Calculated properties

crystal	system	method	result
gaseous TeO2Br⁻	singlet, anion of: bromodioxotellurium	ωB97X-D3(BJ)	center–ligand internuclear distance R(Te–O) 1.796 Å; Te–Br distance 2.658 Å; minimum bond angle θ(Br–Te–O) 101 degrees; largest ∠Br–Te–O 102 degrees; O–Te–O angle 108 degrees
gaseous TeOF3⁻	singlet, anion of: trifluorooxotellurium	ωB97X-D3(BJ)	Te–O distance 1.771 Å; shortest Te–F bond length (central atom to ligand) 1.912 Å; longest Te–F distance from the central atom to a ligand 2.011 Å; smallest F–Te–F bond angle 83 degrees; largest ∠F–Te–F 165 degrees; minimum bond angle θ(F–Te–O) 95 degrees
gaseous TeO3⁻	doublet, anion of: tellurium trioxide	ωB97X-D3(BJ)	center–ligand internuclear distance R(Te–O) 1.817 Å; O–Te–O angle 111 degrees
gaseous TeO2Br2⁻	doublet, anion of: dibromodioxotellurium	ωB97X-D3(BJ)	center–ligand internuclear distance R(Te–O) 1.788 Å; center–ligand internuclear distance R(Te–Br) 2.679 Å; Br–Te–Br angle 129 degrees; ∠Br–Te–O 104 degrees; O–Te–O angle 112 degrees
gaseous TeOF4⁺	doublet, cation of: tetrafluorooxotellurium	ωB97X-D3(BJ)	Te–O distance 1.885 Å; shortest Te–F bond length (central atom to ligand) 1.796 Å; longest Te–F distance from the central atom to a ligand 1.817 Å; smallest F–Te–F bond angle 92 degrees; largest ∠F–Te–F 175 degrees; minimum bond angle θ(F–Te–O) 87 degrees